MnRhPt3 [Cmcm]
functional: r2SCAN meta-GGA
NN Mn–Pt separation: 2.71 Å
NN Rh–Pt separation: 2.71 Å
shortest Pt–Pt bond length: 2.74 Å

La₆SbTe₅ [No. 12]
functional: r2SCAN+rVV10
number of electrons in occupied 5d states per La atom: 2.2
number of electrons in occupied 4f states per La atom: 0.2
EF-referenced center of mass of the occupied La 4f partial DOS: -1.98 eV
number of electrons in occupied 5s states per Sb atom: 1.5
EF-referenced center of mass of the occupied Sb 5s partial DOS: -9.45 eV
number of electrons in occupied 5p states per Sb atom: 3.7

Sr₈CuGa₂ intermetallic [No. 12]
functional: r2SCAN meta-GGA
plasma frequency: 1.29 eV
root-mean-square Fermi velocity: 1.94 ×10⁵ m/s
figure of merit ρ0λ: 63.4 ×10⁻¹⁶ Ω m²
minimum plasma frequency: 1.11 eV
maximum plasma frequency: 1.47 eV
product of bulk resistivity and mean free path (ρ0λ) along the optimal axis: 54.6 ×10⁻¹⁶ Ω m²

thallium gold chloride TlAuCl₂ [No. 166]
functional: r2SCAN+rVV10
band center ε_3p − E_VBM of occupied Cl states: -2.69 eV